{"formula": "the reaction CHCHCHCHCHCH* → CHCHCHCHCHC* + H* on Co(0001)", "xc": "r2SCAN+rVV10//rev-vdW-DF2", "remark": "the same calculation in rev-vdW-DF2 missed its lab check; its magnetic state may differ from rev-vdW-DF2's", "activation energy (E_a) relative to the adsorbed reactant state [eV]": 0.68}
{"formula": "cubic CdPd3O4", "sg": "Pm-3n", "case": "cell and coordinates from the r²SCAN meta-GGA", "xc": "LAK + Boltzmann transport with a constant mean free path", "remark": "the same calculation in r2SCAN missed its lab check; it has a gap, or nearly one, in some functional, so may be no metal; the mean Hall coefficient's sign depends on the scattering that is assumed", "effective carrier density derived from the magnitude of the averaged Hall coefficient at 295 K [×10²² cm⁻³]": 0.385, "ratio of Hall mobility to mean free path (in nm) at 295 K [cm²/Vs]": 1.29}
{"formula": "Sn(NMe2)4 adsorbed on fluorinated β-Ga2O3(010), with 2.9 terminal F and 8.7 bridging F per nm²", "case": "coverage 0.73 per nm², intact", "xc": "ωB97M-V//r2SCAN+rVV10", "remark": "not checked against measurements; the surface is metastable, as it has a lower form", "E_ad (negative values indicate attraction to the surface) [eV]": -3.90}
{"formula": "monoclinic ZrO2", "sg": "P21/c", "case": "tin at the zirconium position (Sn_Zr), charge +1, spin 1/2, about C1 symmetry, nucleus: Zr with 7 O at 2.05 to 2.27 Å, 2.27 Å from the atom with the most spin", "xc": "HSE06 hybrid DFT", "C_Q(⁹¹Zr) [MHz]": -32.9, "asymmetry parameter of the electric-field-gradient (EFG) tensor": 0.58, "net unpaired spin inside the atomic Voronoi polyhedron [electrons]": -0.013, "l = 0 projected spin population in the atom's PAW sphere [electrons]": -0.002, "integrated p spin density inside the atomic PAW sphere [electrons]": -0.001, "d-orbital spin population in the atom's PAW sphere [electrons]": -0.010}
{"formula": "IrSi", "sg": "Pnma", "case": "free-standing 1.11 nm thick (100) film, 12 atomic layers, both faces Si-terminated and cut 1.00 Å above the next Ir layer, 300 K, current along [001]", "xc": "PBEsol + non-self-consistent spin-orbit coupling on rescaled r2SCAN geometries", "remark": "not checked against measurements", "Sharvin conductance per unit width with E_F shifted by -0.2 eV [G₀/nm]": 6.19, "Sharvin conductance per unit width with E_F shifted by -0.1 eV [G₀/nm]": 7.02, "Sharvin conductance per unit width with E_F shifted by +0.1 eV [G₀/nm]": 7.91, "Sharvin conductance per unit width with E_F shifted by +0.2 eV [G₀/nm]": 7.52}
{"formula": "gaseous Zn(acac)", "case": "name: (acetylacetonato)zinc", "xc": "ωB97M-V//ωB97X-D3(BJ)", "contribution of zinc 4s atomic orbitals to the molecular orbital holding the excess electron in the relaxed anion [%]": 81, "contribution of oxygen 2p atomic orbitals to the molecular orbital holding the excess electron in the relaxed anion [%]": 9, "share of the attached electron's orbital in the relaxed anion not accounted for by the isolated atoms' occupied shells [%]": 7, "√⟨r²⟩ of the excess-electron orbital at the anion's equilibrium structure [Å]": 1.9}
{"formula": "F-covered amorphous HfO2 (6.7 F atoms/nm²)", "case": "etch step *HfF5 + *O + HF(g) + H2O(g) → *HfF5-F + *O-H + H2O(g) (HF splitting its H-F bond over HfF5 and O, with H2O as the proton's relay), at a site where one Hf atom starts bonded to F at 1.89, F at 2.06, F at 2.09, F at 2.15, F at 2.16, O at 1.96 Å, 1.19 nm² cell", "xc": "ωB97M-V//r2SCAN+rVV10", "remark": "not checked against measurements; a barrierless path may exist; a higher saddle may lie on the way; a lower path may exist; one patch of a glass that a learned potential made; one site of one small amorphous model; the saddle may be that of another motion; the surface is metastable, as it has a lower form", "barrier height measured from the adsorbed state [eV]": 0.80, "E_TS − E_separated reactants [eV]": -1.10, "reverse barrier from the adsorbed products [eV]": 0.38}
{"formula": "near-interface Si dangling bond with three Si neighbours in HfO2/SiO2/Si(001)", "case": "0.6 Å into the Si from interface 4, the lower (001) face of Si against SiO2, total charge 0, reaction: Si-H → H in one of that atom's back bonds", "xc": "HSE06 + transition-state theory with a kT/h prefactor", "remark": "one path at one site in one model; this method missed its lab check", "log10 of the ZPE-corrected forward rate constant in s⁻¹ at 125 °C": -5.5, "log10 of the ZPE-corrected forward rate constant in s⁻¹ at 400 °C": 2.3, "log10(k_reverse [s⁻¹]) at 125 °C, incl. ZPE": 10.6, "log10(k_reverse [s⁻¹]) at 400 °C, incl. ZPE": 11.8}
{"formula": "a-InGaO (In:Ga = 3:1)", "case": "O atom (bonded to 2 In and 1 Ga; 2.93 Å from the defect) at interstitial H (charge +1; as a hydroxyl; nearest metals Ga at 2.5 Å, In at 2.7 Å, Ga at 2.9 Å, Ga at 3.2 Å and In at 3.2 Å)", "xc": "LAK on r2SCAN geometries", "remark": "such values missed their lab check; a learned potential made the glass", "¹⁷O quadrupolar coupling constant C_Q [MHz]": 4.82}
{"formula": "the reaction CH3NH* → CH3N* + H* on Al-terminated θ-CuAl2(001)", "xc": "harmonic transition-state theory on r2SCAN+rVV10//rev-vdW-DF2", "remark": "the same calculation in rev-vdW-DF2 missed its lab check on barriers", "200 °C forward rate constant, log10(k/s⁻¹)": 1.2, "300 °C forward rate constant, log10(k/s⁻¹)": 3.4, "400 °C forward rate constant, log10(k/s⁻¹)": 4.9, "log10 k_b (s⁻¹ per site, unit coverages) at 300 °C": 1.8}
{"formula": "β-SiC", "case": "palladium at the silicon position (Pd_Si), defects of charge +2 at 1 × 10²⁰ cm⁻³, no scattering by free electrons or holes", "xc": "r2SCAN + T-matrix and Boltzmann transport", "remark": "this method missed its lab check on dopants that give free carriers; may not be converged in the phonon mesh", "lattice thermal conductivity at 300 K with defect scattering from the mass difference only [W/(m·K)]": 220}
{"formula": "H interstitial in amorphous In-Ga-Zn-O (In:Ga:Zn = 1:3:6)", "case": "3-site average, hydroxyl O surrounded by 1 Ga and 2 Zn", "xc": "HSE06 hybrid DFT", "remark": "a learned potential made the glass; not checked against measurements", "lowest barrier for a single proton hop to another O in the +1 charge state [eV]": 0.63}
{"formula": "Mo(NH2)F4(ad) → Mo(HF)(NH)F3(ad) step on the Mo/N termination of β-Mo2N(001)", "xc": "optB88-vdW//rev-vdW-DF2", "remark": "the same calculation in rev-vdW-DF2 missed its lab check", "activation energy (E_a) relative to the adsorbed reactant state [eV]": 1.55}
{"formula": "amorphous In-Ga oxide (In:Ga = 1:5)", "case": "Ga atom (bonded to 4 O; 2.46 Å from the defect) at interstitial H (charge +1; as a hydroxyl; nearest metals Ga at 2.5 Å, Ga at 2.5 Å, Ga at 2.7 Å, Ga at 2.8 Å and Ga at 3.1 Å)", "xc": "r2SCAN meta-GGA", "remark": "such values missed their lab check; a learned potential made the glass", "C_Q(⁷¹Ga) [MHz]": -16.7, "EFG tensor asymmetry": 0.86}
{"formula": "one adsorbed Co atom on an Pd(100) substrate", "xc": "GGA-PBEsol", "place-exchange energy with a surface atom [eV]": -0.069}
{"formula": "interstitial O at the Σ9 (114)[1-10] symmetric tilt grain boundary in bcc W", "case": "one O atom per 0.21 nm² of boundary, pulled along its normal at 0 K with the lateral lattice held, 34-site bicrystal 4.5 Å across at its narrowest with boundaries 13 Å apart", "xc": "r2SCAN meta-GGA", "remark": "not checked against measurements; the boundary with O rearranged before its highest stress", "relative change in theoretical tensile strength from the clean GB [%]": -19.0}
{"formula": "bare Mo(110)", "case": "reaction SiMe2(nBu)(NMe2) → SiMe2(nBu)* + NMe2* (SiMe2(nBu)(NMe2) = butyl(dimethylamino)dimethylsilane), 1.12 nm² cell", "xc": "r2SCAN+rVV10", "remark": "not checked against measurements", "reaction energy to the adsorbed products relative to the separated reactants (annealed surface) [eV]": -2.38}
{"formula": "interstitial As at the Σ5 (001) twist grain boundary in diamond-cubic Si", "case": "most stable interstitial site, charge 0, one solute atom per 1.48 nm²", "xc": "r2SCAN meta-GGA", "remark": "not checked against measurements", "E_seg relative to an interstitial site in bulk Si (negative if bound) [eV]": -2.08}
{"formula": "tetragonal (P42/nmc) HfO2 with Gd on 12.5% of the cation sites and compensating vacancies on 3.12% of the O sites", "case": "stress-free, one quasi-random Hf28Gd4O62 cell", "xc": "r2SCAN meta-GGA", "remark": "the same calculation in r2SCAN+rVV10 missed its lab check; the tetragonal cell is distorted, and is tetragonal only on average", "energy referenced to the polar Pca21 structure [meV per formula unit]": -10.7}
{"formula": "rutile TiO2 with 1 Be for Ti and 2 interstitial H in 16 formula units", "case": "lowest arrangement found, stress-free, space group P1, the ideal rutile cell's axes a ≤ b", "xc": "GGA-PBEsol", "remark": "not checked against measurements; the rutile cell is partly reconstructed; the rutile cell can't hold a distortion that may lower it; undoped rutile TiO2 comes out much too soft; includes local shifts around the defects", "average a-axis polar displacement of titanium atoms [Å]": 0.000, "mean Ti polar displacement ⟨u_b⟩ [Å]": 0.020, "c component of the average Ti polar displacement [Å]": 0.041}
{"formula": "Si–H bond-breaking reaction of silicon with HF in aqueous media (cluster model: Si(SiH3)3–H)", "case": "reactants plus 3 explicit H2O, etchant conc. 1 M, direct non-adduct route", "xc": "PBE0-D3(BJ)/SMD//B3LYP-D4", "remark": "this method missed its lab check", "ΔG(separated reactants → reactant complex) at 25 °C [kJ/mol]": 31.5, "free energy change at 25 °C from the separate reactants to the transition state for Si-F bond making, Si-H bond breaking and 4 H transfers [kJ/mol]": 106.4, "free energy of the product complex with respect to the isolated reactants at 25 °C [kJ/mol]": -2.5}
{"formula": "a shorted capacitor of tetragonal (P4mm) BaTiO3 (001) between RuO2-ended SrRuO3(001) electrodes", "case": "17 cation planes thick, ending in BaO, cubic perovskite SrRuO3 strained to fit the film, abrupt single-domain model, with Sr in place of all the outermost cations at its top interface, polarized toward the top interface", "xc": "r2SCAN+rVV10", "remark": "the same calculation in HSE06 missed its lab check; sensitive to spin", "E_C − E_F at the interface that the polarisation points away from [eV]": 1.08, "electron injection barrier at the electrode to which the polarization points [eV]": 0.33, "hole Schottky barrier height with polarization pointing away from the interface [eV]": 1.12, "φ_Bp at the interface where P points from the film into the electrode [eV]": 1.87}
{"formula": "amorphous InGaZnO4", "case": "O atom (neighbours Ga at 1.90 Å (which has 4 O), Ga at 1.91 Å (4 O), Zn at 2.06 Å (4 O); 2.42 Å from the defect) at interstitial H (charge 0; as H on metal; nearest metals Zn at 1.6 Å, In at 2.0 Å, Zn at 2.5 Å, Zn at 2.7 Å and Ga at 3.0 Å)", "xc": "LAK on r2SCAN geometries", "remark": "a learned potential made the glass; the structure isn't a minimum in HSE06; this form is never the stable one in HSE06", "oxygen-17 isotropic hyperfine coupling (HFC) [MHz]": -35.7, "¹⁷O hyperfine coupling A_xx (smallest-magnitude principal value) [MHz]": -15.7, "¹⁷O hyperfine coupling A_yy (intermediate-magnitude principal value) [MHz]": -15.8, "principal value of A(¹⁷O) with the largest magnitude [MHz]": -75.5}
{"formula": "H/Si(001)-(2×1), H-covered everywhere but the reaction site", "case": "reaction Ge2H6(g) → GeH3* + GeH3* (dissociative adsorption; GeH3 goes to the Si atom and GeH3 to the Ge atom) at the two atoms of one dimer (bare Si and bare Ge), 2.36 nm² simulation cell", "xc": "transition-state theory on HSE06-D3(BJ)//r2SCAN+rVV10", "remark": "r2SCAN+rVV10 missed its lab check on barriers; a lower path may exist", "log10 of the surface reaction rate constant in s⁻¹, starting from the adsorbed state, at 800 °C": 9.3, "log10 of the surface reaction rate constant in s⁻¹, starting from the adsorbed state, at 1000 °C": 9.8}